First-principles data

Task: estimate the HSE12 result for PbBeZn2Te4 (P3m1).
Answer: reflectance at 589 nm 30.04 %, refractive index at 589 nm 3.412, extinction coefficient at 589 nm 0.203, refractive index at 193 nm 1.761 and extinction coefficient at 193 nm 2.482

Q: What does DFT (r2SCAN) give for La2Cu2Au3 (C2/m) (at 3 GPa)?
A: The reflectance at 589 nm is 54.15 %, the refractive index at 589 nm is 2.631, the extinction coefficient at 589 nm is 3.125, the refractive index at 193 nm is 1.359 and the extinction coefficient at 193 nm is 1.953.

Q: What does DFT (r2SCAN) give for 4H-germanium (+3% shear strain between [11-20] and [1-100]) (remark: doubtful: the k-mesh, or the interpolation on it, may be too coarse)?
A: The reflectance at 589 nm is 45.83 % and the refractive index at 589 nm is 4.885.
As measured, unstrained Ge (Fd-3m) has a refractive index of 4 (rounded).

Task: estimate the DFT-LDA result for tantalum disulfide (R-3m) (at 6 GPa).
Answer: reflectance at 589 nm 36.72 %, refractive index at 589 nm 1.603, extinction coefficient at 589 nm 1.832, refractive index at 193 nm 2.592 and extinction coefficient at 193 nm 2.392

Q: What does rev-vdW-DF2 give for GaAlNSb (Pmn2_1) (remark: doubtful: the cell's symmetry or starting geometry may have kept it from a lower structure)?
A: The reflectance at 589 nm is 46.26 %, the refractive index at 589 nm is 2.295, the extinction coefficient at 589 nm is 2.495, the refractive index at 193 nm is 1.189 and the extinction coefficient at 193 nm is 1.986.

Q: What does DFT-LDA give for NbPd (P4/mmm)?
A: The reflectance at 589 nm is 67.35 %, the refractive index at 589 nm is 2.239, the extinction coefficient at 589 nm is 4.115, the refractive index at 193 nm is 1.119, the extinction coefficient at 193 nm is 2.565 and the lowest optical phonon at the zone centre (negative if imaginary) is 155.5 cm⁻¹.

Task: estimate the MS-PBEl result for Pd4Au5 (C2/m).
Answer: reflectance at 589 nm 63.93 %, refractive index at 193 nm 1.524 and extinction coefficient at 193 nm 1.503

Task: estimate the DFT-LDA result for β-silver bismuth selenide (at 6 GPa).
Answer: reflectance at 589 nm 67.42 %, refractive index at 589 nm 6.110, extinction coefficient at 589 nm 4.947, refractive index at 193 nm 1.083 and extinction coefficient at 193 nm 1.521